DFT results

Compound & Case & Theory & Remark & O 1s binding energy (referenced to the vacuum level of the adsorbate-free surface, calibrated to one measured line) [eV] & O 1s core-level shift with respect to the substrate line [eV] \\
\hline
amorphous InGaZnO4 with 6.9 OH per nm² & surface O atom (bonded to H and In, and to Al of the adsorbate; donating an H bond to O; 0.2 Å above the adsorbate-free surface's top heavy atom) beside reacted AlMe3 (split into C2H6Al (on O) and CH3 (on Ga)), coverage 0.86 per nm² & HSE06 ΔSCF on r²SCAN+rVV10 geometries & its lab check passed, but had no case like this; one small patch, and a learned potential made the glass; the surface is metastable, as it has a lower form; other products may be lower & 537.02 & 2.48 \\